Compound & Symmetry & System & Functional & Remark & Result \\
\hline
weberite-type NbGd$_3$O$_7$ & Cmcm & - & r²SCAN & - & formation energy per atom -3.56 eV/atom \\
orthorhombic Sr$_3$Nb$_2$O$_7$ (strontium niobium oxide) & Cmcm & temperature: 300, grain: 20 & Boltzmann equation in r²SCAN & - & average phonon linewidth-to-frequency ratio at 300 K from the Boltzmann transport equation with r2SCAN 5.33 %; off-diagonal share of the lattice thermal conductivity at 300 K from r2SCAN Boltzmann transport 25.20 % \\
L21 GaMnIr$_2$ & - & - & r²SCAN & - & cell volume per atom 13.9 Å³ per atom \\
monoclinic PbSe$_3$ (lead selenide) & P2$_1$/m & (100) slab & r²SCAN+rVV10 & - & surface energy 0.22 J m⁻² \\
ABW-type AlCsSiO$_4$ & - & temperature: 300, mass of: Cs, mass: 39.0 & Boltzmann equation in r²SCAN, with Cs's mass set to 39 & - & average lattice thermal conductivity at 300 K (BTE, r2SCAN) with the atomic mass of one element changed 2.15 W/mK; lattice thermal conductivity along the most conductive direction at 300 K (BTE, r2SCAN, atomic mass of one element changed) 2.74 W/mK; smallest principal component of the lattice thermal conductivity tensor at 300 K from the Boltzmann transport equation with r²SCAN and a modified mass for one element 1.07 W/mK; κ$_L$,max/κ$_L$,min at 300 K (r²SCAN, BTE, mass of one element modified) 2.57; mean phonon thermal conductivity of the isotopically pure crystal at 300 K from the Boltzmann transport equation in r2SCAN, with the mass of one element altered 2.16 W/mK; mean phonon Γ/ω at 300 K (r2SCAN BTE, atomic mass of one species altered) 4.64 % \\
monoclinic FeLiGe$_2$O$_6$ & C2/c & - & r²SCAN+U & - & crystallographic density D$_x$ 4.63 g/cm3; ΔE vs. competing phases 13 meV/atom \\
monoclinic Au$_2$TeS$_2$(110) & C2/m & - & r²SCAN+rVV10 & - & surface energy 0.06 J m⁻² \\
hexagonal Ti$_3$GaC$_2$ (titanium gallium carbide) & P6$_3$/mmc & - & r²SCAN & - & formation energy per atom -0.93 eV/atom \\
rhombohedral Zn$_3$AlRhO$_6$ (zinc aluminum rhodium oxide) & R3m & - & r²SCAN & - & crystallographic density D$_x$ 5.86 g/cm3; ΔE vs. competing phases 41 meV/atom; E$_{coh}$ 4.61 eV/atom \\
monoclinic Zr$_8$O$_2$N$_3$ & C2/m & - & anisotropic Eliashberg theory in r²SCAN & - & T$_c$ (anisotropic Eliashberg, r2SCAN) 3.3 K \\
cubic La$_3$Ga$_5$O$_{12}$ (lanthanum gallium oxide) & Ia$\bar{3}$d & (100) slab & r²SCAN & may be polar & surface energy 1.74 J m⁻² \\
hexagonal Cu$_3$In intermetallic & P6$_3$/mmc & (0001) slab & r²SCAN & - & surface energy 1.18 J m⁻² \\
monoclinic Zr$_4$Zn$_2$O (zirconium zinc oxide) & C2/m & (100) slab & PBEsol & - & surface energy 1.62 J m⁻² \\
NdIrGe & Pnma & - & r²SCAN & - & upshift of the highest-wavenumber Raman line at 1% compressive linear strain 9.87 cm⁻¹ \\
LiBaAs & P-6m2 & - & r²SCAN & - & calculated E$_g$^dir 1.00 eV \\
tetragonal BaAu$_4$Ga$_4$ intermetallic & I4/m & - & r²SCAN & - & net magnetization 0.00 μ_B/atom \\